Computed values

- MoRhAg (Imm2): DFT (PBEsol) lowest optical phonon at the zone centre (negative if imaginary) 141.5 cm⁻¹